| crystal | space group | method | result | measured |
|---|---|---|---|---|
| Li2Ni2TeO6 | C2 | r²SCAN+U | theoretical density 5.20 g/cm³ | - |
| Cs3AlF6 | Fm-3m | DFT (PBE) | theoretical density 4.28 g/cm³; E_hull (compound itself excluded from the hull) -19 meV atom⁻¹; cohesion energy 4.38 eV atom⁻¹ | - |
| Na2LiPO4 | Cmc21 | DFT (r2SCAN) | theoretical density 2.56 g/cm³; E_hull (compound itself excluded from the hull) 70 meV atom⁻¹; cohesion energy 4.69 eV atom⁻¹ | - |
| OsSeS | Pca21 | DFT (r2SCAN) | theoretical density 10.20 g/cm³; E_hull (compound itself excluded from the hull) 20 meV atom⁻¹; cohesion energy 4.90 eV atom⁻¹; density of states at the Fermi level 0.01 per eV per atom | - |
| NaCrCl3 | Cc | PBE+U | theoretical density 2.50 g/cm³ | - |
| CaY3H6 | R-3m | DFT (r2SCAN) | theoretical density 3.58 g/cm³; E_hull (compound itself excluded from the hull) 26 meV atom⁻¹; cohesion energy 3.54 eV atom⁻¹; density of states at the Fermi level 0.27 per eV per atom | - |
| CeY2Si2 | P4/mbm | DFT (PBE) | theoretical density 5.21 g/cm³; E_hull (compound itself excluded from the hull) 100 meV atom⁻¹; cohesion energy 4.97 eV atom⁻¹; density of states at the Fermi level 1.96 per eV per atom | - |
| 1T-NbSe2 | - | r²SCAN+rVV10 | theoretical density 6.30 g/cm³; E_hull (compound itself excluded from the hull) 46 meV atom⁻¹; cohesion energy 5.02 eV atom⁻¹; density of states at the Fermi level 0.60 per eV per atom | NbSe2 (P63/mmc): density = 6.3 g/cm³ |
| KCrUO6 | P21/c | r²SCAN+U | theoretical density 5.03 g/cm³; E_hull (compound itself excluded from the hull) -36 meV atom⁻¹ | - |
| La2ZnAlI | P63mc | DFT (PBE) | theoretical density 5.64 g/cm³; E_hull (compound itself excluded from the hull) 3 meV atom⁻¹; cohesion energy 3.61 eV atom⁻¹; density of states at the Fermi level 0.86 per eV per atom | - |
| Mn6OsIr6 | I4mm | DFT (r2SCAN) | theoretical density 15.67 g/cm³; E_hull (compound itself excluded from the hull) 42 meV atom⁻¹; cohesion energy 5.80 eV atom⁻¹; density of states at the Fermi level 0.56 per eV per atom | - |
| Ac2NiMnO6 | P-3m1 | r²SCAN+U | theoretical density 9.01 g/cm³; E_hull (compound itself excluded from the hull) 32 meV atom⁻¹ | - |
| Cs2VF4 | I4/mmm | r²SCAN+U | theoretical density 4.85 g/cm³; E_hull (compound itself excluded from the hull) -16 meV atom⁻¹ | - |
| LuNi2Ge2 | I4/mmm | DFT (PBE) | theoretical density 9.16 g/cm³; E_hull (compound itself excluded from the hull) -30 meV atom⁻¹; cohesion energy 4.85 eV atom⁻¹; density of states at the Fermi level 0.64 per eV per atom | - |
| SrPtIn2 | Cmcm | DFT (r2SCAN) | theoretical density 8.66 g/cm³; E_hull (compound itself excluded from the hull) -33 meV atom⁻¹; cohesion energy 3.86 eV atom⁻¹; density of states at the Fermi level 0.39 per eV per atom | - |
| Ba2TiO3 | Immm | DFT (r2SCAN) | theoretical density 5.77 g/cm³; E_hull (compound itself excluded from the hull) 32 meV atom⁻¹; cohesion energy 5.73 eV atom⁻¹; density of states at the Fermi level 0.21 per eV per atom | - |